First-principles data

Within r2SCAN+SOC, Hg₄Zn₅CdS₆Te₄ [No. 8] (remark: doubtful: it includes the strain energy of another functional's geometry) is found to have an energy of mixing from Hg2Cd3S3Te2 and Hg2Zn3S3Te2 in the R3m structure of -2.229 meV/atom.